Simulation summary

1. Ru$_2$Co [R$\bar{3}$m, No. 166]: DFT (r2SCAN) ρ$_{calc}$ 11.31 g/cc, decomposition energy (negative if stable) 83 meV atom⁻¹, cohesive energy 5.69 eV/atom, density of states at the Fermi level 0.84 per eV per atom
2. AlMnB$_4$ [I$\bar{4}$m2, No. 119]: DFT (r2SCAN) ρ$_{calc}$ 4.31 g/cc, decomposition energy (negative if stable) 128 meV atom⁻¹, cohesive energy 5.34 eV/atom, density of states at the Fermi level 0.22 per eV per atom
3. LaSbTe$_3$ [P2$_1$/m, No. 11]: r2SCAN+rVV10 ρ$_{calc}$ 5.96 g/cc, decomposition energy (negative if stable) 150 meV atom⁻¹, cohesive energy 3.79 eV/atom
4. Ti6Mn6Co3Ga2Si [P-3m1]: DFT (r2SCAN) ρ$_{calc}$ 6.50 g/cc, decomposition energy (negative if stable) 104 meV atom⁻¹, cohesive energy 4.30 eV/atom, density of states at the Fermi level 0.57 per eV per atom
5. NdHfAl2 [R3m]: DFT (r2SCAN) ρ$_{calc}$ 7.29 g/cc, decomposition energy (negative if stable) 107 meV atom⁻¹, density of states at the Fermi level 0.53 per eV per atom
6. PdCr$_4$ [I4/mmm, No. 139]: r2SCAN+rVV10 ρ$_{calc}$ 7.63 g/cc, decomposition energy (negative if stable) 106 meV atom⁻¹, cohesive energy 3.84 eV/atom, density of states at the Fermi level 0.54 per eV per atom
7. Cr$_2$NiSe$_4$ [C2/m, No. 12]: r2SCAN+rVV10 ρ$_{calc}$ 6.15 g/cc, cohesive energy 4.01 eV/atom
8. InCu$_2$LaO$_5$ [Pnma, No. 62]: DFT (r2SCAN) ρ$_{calc}$ 6.99 g/cc, decomposition energy (negative if stable) 53 meV atom⁻¹, cohesive energy 4.99 eV/atom
9. TiBiO$_3$ [P$\bar{1}$, No. 2]: r2SCAN+U+rVV10 ρ$_{calc}$ 7.37 g/cc, decomposition energy (negative if stable) 51 meV atom⁻¹, density of states at the Fermi level 0.04 per eV per atom
10. NaTiC$_2$N$_4$ [R$\bar{3}$m, No. 166]: DFT (r2SCAN) ρ$_{calc}$ 2.70 g/cc, decomposition energy (negative if stable) 107 meV atom⁻¹, cohesive energy 5.59 eV/atom
11. CoErGe [P$\bar{6}$2m, No. 189]: DFT (r2SCAN) ρ$_{calc}$ 9.39 g/cc, decomposition energy (negative if stable) 30 meV atom⁻¹, density of states at the Fermi level 0.24 per eV per atom
12. SrTiNb2N5 [Immm]: DFT (r2SCAN) ρ$_{calc}$ 5.51 g/cc, decomposition energy (negative if stable) 1 meV atom⁻¹, cohesive energy 6.17 eV/atom, density of states at the Fermi level 0.28 per eV per atom